DFT results

DFT-r2SCAN gives TiMo4 (I4/m, tetragonal) a mass density of 9.19 g cm⁻³, an energy relative to the most stable decomposition products of 18 meV per atom, an atomization energy per atom of 5.56 eV per atom and a density of states at the Fermi level of 0.59 per eV per atom.

DFT-r2SCAN predicts that ZrFeCo (Imma, orthorhombic) (no spin) has a mass density of 8.50 g cm⁻³, an atomization energy per atom of 4.99 eV per atom and a density of states at the Fermi level of 1.056 per eV per atom.

DFT-r2SCAN predicts that Ni7InS16 (R-3, rhombohedral) has a mass density of 4.48 g cm⁻³, an energy relative to the most stable decomposition products of 50 meV per atom, an atomization energy per atom of 3.83 eV per atom and a density of states at the Fermi level of 0.26 per eV per atom.

DFT-r2SCAN gives Ni3PdSn4 (P21/m) a mass density of 8.84 g cm⁻³, an energy relative to the most stable decomposition products of 13 meV per atom, an atomization energy per atom of 4.16 eV per atom and a density of states at the Fermi level of 0.47 per eV per atom.

DFT-r2SCAN predicts that Ni2Ga2Si (P-3m1) has a mass density of 7.27 g cm⁻³, an energy relative to the most stable decomposition products of 22 meV per atom, an atomization energy per atom of 4.33 eV per atom and a density of states at the Fermi level of 0.24 per eV per atom.

DFT-r2SCAN gives wurtzite AlN (P63mc) a mass density of 3.27 g cm⁻³ and an energy relative to the most stable decomposition products of -1602 meV per atom. Experimentally, it has a density of 3.26 g/cm³ (2H).

r2SCAN+rVV10 gives GaGeTe (gallium germanium telluride) (R-3m, rhombohedral) a mass density of 5.40 g cm⁻³, an energy relative to the most stable decomposition products of -3 meV per atom and an atomization energy per atom of 3.48 eV per atom. In experiments on it, the density is 5.3 g/cm³ (rhombohedral, directly measured, below X-ray density).

r2SCAN+rVV10 gives Zr10Al3Sb3 (P-62m, hexagonal) a mass density of 6.55 g cm⁻³, an energy relative to the most stable decomposition products of 32 meV per atom, an atomization energy per atom of 5.62 eV per atom and a density of states at the Fermi level of 0.45 per eV per atom.

DFT-r2SCAN predicts that ThMn2Ge2 (I4/mmm) has a mass density of 8.57 g cm⁻³, an energy relative to the most stable decomposition products of -125 meV per atom, an atomization energy per atom of 4.63 eV per atom and a density of states at the Fermi level of 0.26 per eV per atom.

r2SCAN+rVV10 gives Li2MgGeTe4 (I-4) a mass density of 4.16 g cm⁻³, an energy relative to the most stable decomposition products of 23 meV per atom and an atomization energy per atom of 3.08 eV per atom.

r2SCAN+rVV10 gives Ba3ZnO4 (R-3c) a mass density of 6.12 g cm⁻³, an energy relative to the most stable decomposition products of 29 meV per atom and an atomization energy per atom of 5.04 eV per atom.

DFT-r2SCAN predicts that KLuGe2O6 (C2/c, monoclinic) has a mass density of 5.41 g cm⁻³, an energy relative to the most stable decomposition products of -7 meV per atom and an atomization energy per atom of 5.44 eV per atom.